Formula & Symmetry & Theory & Energy of mixing from Ba3SSe2 and Sr3SSe2 in the Immm structure [meV/atom] \\
\hline
Ba3Sr3S2Se4 & C2 & r2SCAN+D3(BJ)+SOC & 17.07 \\